Calculated properties

crystal	case	functional	conduction band minimum below the vacuum level [eV]
(110) chalcopyrite CdSiSb2 surface	6.7 Å film	PBEsol	4.8